Computed values

Within PBEsol ΔSCF on HSE06 geometries, a Ga atom (bonded to 4 O at 1.81 to 1.89 Å; 2.4 Å from the defect's centre; 0.4 Å into the amorphous InGa3Zn2O8 from the interface) at an O vacancy (charge +2; 0.2 Å into the amorphous InGa3Zn2O8 from the interface) in a stack of amorphous InGa3Zn2O8 with an amorphous Al2O3 overlayer (remark: atoms' shifts narrowly missed their lab check; one small model of the interface; includes a wider rearrangement of the stack) is found to have a Ga 2p chemical shift relative to the same atom in the absence of the defect of 0.43 eV, a ΔE_B^initial(Ga 2p) vs. the same atom without the defect of 0.34 eV and a final-state contribution to the Ga 2p core-level shift relative to the same atom without the defect of 0.09 eV.

Within PBEsol ΔSCF on r²SCAN geometries, a silver atom occupying a gallium lattice site in wurtzite GaN (charge -2, atom: Ga with 4 N at 1.86 to 1.97 Å, 3.2 Å from the defect) (remark: such values missed their lab check, which had only other elements) is found to have a Ga 2p XPS chemical shift relative to the defect-free host of -0.95 eV.

A Ga atom (bonded to 4 O at 1.83 to 1.90 Å; 3.0 Å from the defect's centre; 3.5 Å into the amorphous InGaZn4O7 from the interface) at an O vacancy (charge +2; 1.0 Å into the amorphous InGaZn4O7 from the interface) in a stack of amorphous InGaZn4O7 with an amorphous Al2O3 overlayer was studied in PBEsol ΔSCF on HSE06 geometries (remark: atoms' shifts narrowly missed their lab check; one small model of the interface; includes a wider rearrangement of the stack), where its Ga 2p chemical shift relative to the same atom in the absence of the defect equals -0.04 eV, its ΔE_B^initial(Ga 2p) vs. the same atom without the defect equals 0.04 eV and its final-state contribution to the Ga 2p core-level shift relative to the same atom without the defect equals -0.08 eV.

A Ga atom (bonded to 1 O at 1.81 Å and 3 N at 1.85 to 2.00 Å; 1.8 Å from the defect's centre; 0.8 Å into the GaN from the interface) at an N dangling bond (backed by three Ga) (charge -1; 0.8 Å into the GaN from the interface) in a stack of SiO2 on GaN(1-100) was studied in HSE06 ΔSCF (remark: atoms' shifts narrowly missed their lab check; one small model of the interface), where its Ga 2p chemical shift relative to the same atom in the absence of the defect equals -1.16 eV.

Within PBEsol ΔSCF on r²SCAN geometries, Ga on Ti's site next to interstitial H in rutile TiO2 in P42/mnm (charge 0, atom: Ga with 6 O at 1.94 to 2.03 Å, part of the defect) (remark: such values missed their lab check, which had only other elements) is found to have a Ga 2p core-level binding energy shift relative to substitutional Ga on the Ti site in charge state -1 of 0.06 eV.

A Ga atom (with a share of the trapped electrons; neighbours O at 1.91, 1.94 and 1.95 Å; nearest metal In at 2.72 Å; 3.99 Å from the defect) at an O vacancy holding one H (charge -1; as H on metal; the missing O was bonded to 2 In and 1 Ga; nearest metals Ga at 1.9 Å, In at 2.1 Å, In at 2.3 Å, In at 3.2 Å and Ga at 3.3 Å) in amorphous In-Ga oxide (In:Ga = 2:1) was studied in r²SCAN ΔSCF (remark: not checked against measurements; a learned potential made the glass; metals trap two of the electrons, and in HSE06 such forms are almost never as stable as charge +1; without the cell's charged background, about 0.2 eV higher per unit of positive charge), where its Ga 2p chemical shift in binding energy, referenced to the average of all Ga sites in the defect-free film equals -0.35 eV.

Within r²SCAN ΔSCF, a vacancy of Ga next to a vacancy of P in zinc-blende GaP in F-43m (charge -2, atom: Ga with 4 P at 2.31 to 2.39 Å, 3.8 Å from the defect) (remark: such values missed their lab check, which had only other elements; one k-point can split like atoms by about 0.3 eV) is found to have a Ga 2p XPS chemical shift relative to the defect-free host of -0.85 eV, an initial-state component of the gallium 2p XPS chemical shift, referenced to the defect-free host of -0.83 eV and a ΔE_B(Ga 2p) due to final-state effects (vs. the pristine host) of -0.02 eV.

The metal atom (of those within 4 Å) whose 1s level changes most at an O vacancy (charge +2) in amorphous In-Ga-Zn-O (In:Ga:Zn = 2:1:2) was studied in LAK ΔSCF on r²SCAN geometries (remark: not checked against measurements; a learned potential made the glass; without the cell's charged background, about 0.2 eV higher per unit of positive charge; some sites include a lasting rearrangement of the glass), where its average Ga 2p binding energy shift for 4 sites occupied by Ga, with respect to the Ga average in the defect-free film equals 0.48 eV, its lowest Ga 2p chemical shift from the mean gallium binding energy in the defect-free film (4 sites where the atom is gallium) equals 0.26 eV, its Ga 2p core-level binding energy shift relative to the Ga average in the defect-free film (maximum over 4 sites where the atom is Ga) equals 0.69 eV, its average In 3d binding energy shift for 15 sites occupied by In, with respect to the In average in the defect-free film equals 0.56 eV, its lowest In 3d chemical shift from the mean indium binding energy in the defect-free film (15 sites where the atom is indium) equals 0.13 eV and its In 3d core-level binding energy shift relative to the In average in the defect-free film (maximum over 15 sites where the atom is In) equals 1.03 eV.

A Ga atom (neighbours O at 1.83, 1.85, 1.85 and 1.87 Å; nearest metal Ga at 3.02 Å; 2.35 Å from the defect) at interstitial H (charge +1; as a hydroxyl; nearest metals Ga at 2.4 Å, Zn at 2.5 Å, Ga at 3.2 Å, Ga at 3.3 Å and In at 3.4 Å) in a-InGaZnO4 model prepared by cooling at 270 K/ps was studied in r²SCAN ΔSCF (remark: not checked against measurements; a learned potential made the glass; without the cell's charged background, about 0.2 eV higher per unit of positive charge), where its Ga 2p chemical shift in binding energy, referenced to the average of all Ga sites in the defect-free film equals 0.45 eV.

A Ga atom (with a share of the trapped electrons; neighbours O at 1.86, 1.92 and 1.99 Å; nearest metal Ga at 2.47 Å; 1.73 Å from the defect) at an O vacancy (charge 0; the missing O was bonded to 3 Ga; nearest metals Ga at 1.5 Å, Ga at 1.7 Å, Ga at 2.5 Å, Ga at 3.3 Å and Ga at 3.5 Å) in amorphous In-Ga-Zn oxide (In:Ga:Zn = 1:4:1) was studied in HSE06 ΔSCF on r²SCAN geometries (remark: not checked against measurements; a learned potential made the glass), where its Ga 2p chemical shift in binding energy, referenced to the average of all Ga sites in the defect-free film equals -0.44 eV.

Within r²SCAN ΔSCF, the complex formed by a gallium atom occupying a magnesium lattice site and a lithium atom occupying a magnesium lattice site in B1 MgO (charge 0, atom: Ga with 6 O at 1.99 to 2.08 Å, part of the defect) (remark: such values missed their lab check, which had only other elements) is found to have a Ga 2p core-level binding energy shift relative to substitutional Ga on the Mg site in charge state +1 of -0.44 eV, an initial-state component of the Ga 2p XPS chemical shift, referenced to gallium substituting for magnesium in the +1 charge state of -0.44 eV and a final-state contribution to the Ga 2p core-level shift relative to Ga on the Mg site in charge state +1 of 0.00 eV.

Within HSE06 ΔSCF on r²SCAN geometries, interstitial rhodium in zinc-blende GaAs (charge -1, atom: Ga with 4 As at 2.45 to 2.56 Å and 1 Rh at 2.47 Å, 2.5 Å from the defect) (remark: such values missed their lab check, which had only other elements; one k-point can split like atoms by about 0.3 eV) is found to have a Ga 2p XPS chemical shift relative to the defect-free host of -0.64 eV.

Within LAK ΔSCF on r²SCAN geometries, a Ga atom (neighbours O at 1.86, 1.89 and 1.93 Å; H at 1.53 Å; nearest metal Ga at 3.12 Å; 1.53 Å from the defect) at interstitial H (charge -1; as H on metal; nearest metals Ga at 1.5 Å, Ga at 2.7 Å, Ga at 2.8 Å, Ga at 2.9 Å and Ga at 3.1 Å) in amorphous In-Ga oxide (In:Ga = 1:5) (remark: not checked against measurements; a learned potential made the glass; usually not the lowest form at this charge; without the cell's charged background, about 0.2 eV higher per unit of positive charge) is found to have a Ga 2p chemical shift in binding energy, referenced to the average of all Ga sites in the defect-free film of -0.19 eV.

Within r²SCAN ΔSCF, a Ga atom (neighbours O at 1.90, 1.98, 2.00 and 2.04 Å; H at 1.57 Å; nearest metal Ga at 2.89 Å; 1.57 Å from the defect) at interstitial H (charge -1; as H on metal; nearest metals Ga at 1.6 Å, Ga at 2.5 Å, Ga at 2.9 Å, Ga at 3.0 Å and Ga at 3.2 Å) in amorphous gallium-zinc oxide (2:1 Ga:Zn) (remark: not checked against measurements; a learned potential made the glass; usually not the lowest form at this charge; without the cell's charged background, about 0.2 eV higher per unit of positive charge) is found to have a Ga 2p chemical shift in binding energy, referenced to the average of all Ga sites in the defect-free film of -0.24 eV.

Within HSE06 ΔSCF on r²SCAN geometries, Ga on Zr's site next to N on O's site in monoclinic ZrO2 in P21/c (charge +2, on the O site with 3 Zr at 2.05 to 2.16 Å, atom: Ga with 4 O at 1.89 to 1.99 Å and 1 N at 1.91 Å, part of the defect) (remark: such values missed their lab check, which had only other elements) is found to have a Ga 2p core-level binding energy shift relative to substitutional Ga on the Zr site in charge state -1 of 0.48 eV.

A Ga atom (neighbours O at 1.87, 1.88, 1.94 and 2.08 Å; H at 1.71 Å; nearest metal Zn at 2.90 Å; 1.71 Å from the defect) at an O vacancy holding one H (charge -1; as H on metal; the missing O was bonded to 1 In and 2 Ga; nearest metals In at 1.8 Å, Ga at 1.8 Å, Ga at 2.4 Å, Zn at 2.8 Å and In at 2.9 Å) in amorphous In-Ga-Zn-O (In:Ga:Zn = 2:3:1) was studied in LAK ΔSCF on r²SCAN geometries (remark: not checked against measurements; a learned potential made the glass; metals trap two of the electrons, and in HSE06 such forms are almost never as stable as charge +1; without the cell's charged background, about 0.2 eV higher per unit of positive charge), where its Ga 2p chemical shift in binding energy, referenced to the average of all Ga sites in the defect-free film equals -0.34 eV.

Within LAK ΔSCF on r²SCAN geometries, a Ga atom (with a share of the trapped electrons; neighbours O at 1.87, 1.90 and 1.99 Å; nearest metal Ga at 2.46 Å; 4.18 Å from the defect) at interstitial H (charge -1; as a hydroxyl; nearest metals Zn at 2.4 Å, Zn at 2.5 Å, Ga at 2.6 Å, Ga at 2.8 Å and Zn at 3.0 Å) in amorphous gallium-zinc oxide (1:1 Ga:Zn) (remark: not checked against measurements; a learned potential made the glass; metals trap two of the electrons; includes a lasting rearrangement of the glass; without the cell's charged background, about 0.2 eV higher per unit of positive charge) is found to have a Ga 2p chemical shift in binding energy, referenced to the average of all Ga sites in the defect-free film of -0.59 eV.

A Ga atom (with a share of the trapped electrons; neighbours O at 1.94, 1.96 and 1.99 Å; nearest metal Zn at 2.49 Å; 2.6 Å from the defect) at interstitial H (charge -1; as a hydroxyl; nearest metals Ga at 2.4 Å, Ga at 2.5 Å, Ga at 2.5 Å, Ga at 2.6 Å and Zn at 2.6 Å) in amorphous gallium-zinc oxide (5:1 Ga:Zn) was studied in r²SCAN ΔSCF (remark: not checked against measurements; a learned potential made the glass; metals trap two of the electrons; includes a lasting rearrangement of the glass; without the cell's charged background, about 0.2 eV higher per unit of positive charge), where its Ga 2p chemical shift in binding energy, referenced to the average of all Ga sites in the defect-free film equals -0.27 eV.

Within r²SCAN ΔSCF, a metal with a share of the trapped electrons at an O vacancy holding one H (charge -1; with two electrons trapped on metals) in amorphous Ga2O3 (remark: not checked against measurements; a learned potential made the glass; without the cell's charged background, about 0.2 eV higher per unit of positive charge; some sites aren't minima in HSE06; some sites include a lasting rearrangement of the glass) is found to have an average Ga 2p binding energy shift for 52 sites occupied by Ga, with respect to the Ga average in the defect-free film of -0.49 eV, a lowest Ga 2p chemical shift from the mean gallium binding energy in the defect-free film (52 sites where the atom is gallium) of -1.34 eV, a Ga 2p core-level binding energy shift relative to the Ga average in the defect-free film (maximum over 52 sites where the atom is Ga) of -0.02 eV, an average Ga 2p BE shift for the 3 sites with 2 O and 1 H nearest neighbors (vs. the Ga mean in the defect-free film) of -0.27 eV, a Ga 2p XPS binding-energy shift from the element's average in the defect-free film (mean over the 37 sites 3-fold coordinated by O) of -0.47 eV and an average Ga 2p BE shift for the 4 sites with 3 O and 1 H nearest neighbors (vs. the Ga mean in the defect-free film) of -0.64 eV.

A Ga atom (bonded to 1 O at 1.85 Å and 2 N at 1.89 Å; 2.3 Å from the defect's centre; 0.8 Å into the Al0.25Ga0.75N from the interface at the Ga face (0001) of Al0.25Ga0.75N) at an N vacancy with added F (charge +2; 1.4 Å into the Al0.25Ga0.75N from the interface at the Ga face (0001) of Al0.25Ga0.75N) in a stack of Al2O3/Al0.25Ga0.75N(0001) was studied in HSE06 ΔSCF (remark: atoms' shifts narrowly missed their lab check; one small model of the interface; the glass has partly ordered), where its Ga 2p chemical shift relative to the same atom in the absence of the defect equals 1.74 eV.

Within PBEsol ΔSCF on HSE06 geometries, a Ga atom (bonded to 3 As at 2.45 to 2.57 Å and 1 S at 2.52 Å; bonded to the added S; 2.6 Å into the In0.5Ga0.5As from the interface) at an As dangling bond (backed by one As, one Ga and one In) with S in place of the As (charge 0; 1.3 Å into the In0.5Ga0.5As from the interface) in a stack of Al2O3/In0.5Ga0.5As(001) stack (As-terminated substrate) (remark: atoms' shifts narrowly missed their lab check; one small model of the interface; the alloy is an ordered stand-in) is found to have a Ga 2p core-level shift (CLS) from the mean binding energy inside the In0.5Ga0.5As in the absence of the defect of 0.11 eV, an initial-state part of ΔE_B(Ga 2p) w.r.t. the mean E_B of interior sites in In0.5Ga0.5As with the defect absent of 0.03 eV and a screening part of ΔBE(Ga 2p) vs. avg. BE inside defect-free In0.5Ga0.5As of 0.08 eV.

A Ga atom (with a share of the trapped electrons; neighbours O at 1.90, 1.92 and 1.93 Å; nearest metal Zn at 2.49 Å; 1.69 Å from the defect) at an O vacancy (charge 0; the missing O was bonded to 2 Ga and 1 Zn; nearest metals Zn at 1.6 Å, Ga at 1.7 Å, Ga at 2.3 Å, Ga at 2.8 Å and Zn at 3.7 Å) in amorphous In-Ga-Zn-O (In:Ga:Zn = 1:2:1) was studied in LAK ΔSCF on r²SCAN geometries (remark: not checked against measurements; a learned potential made the glass), where its Ga 2p chemical shift in binding energy, referenced to the average of all Ga sites in the defect-free film equals -0.70 eV.

A Ga atom (with a share of the trapped electrons; neighbours O at 1.84, 1.87 and 1.90 Å; nearest metal In at 2.63 Å; 1.93 Å from the defect) at an O vacancy (charge 0; the missing O was bonded to 1 In, 1 Ga and 2 Zn; nearest metals In at 1.6 Å, Ga at 1.9 Å, Zn at 2.1 Å, Zn at 2.1 Å and Zn at 3.5 Å) in amorphous In-Ga-Zn oxide (In:Ga:Zn = 1:3:6) was studied in HSE06 ΔSCF on r²SCAN geometries (remark: not checked against measurements; a learned potential made the glass), where its Ga 2p chemical shift in binding energy, referenced to the average of all Ga sites in the defect-free film equals -0.02 eV.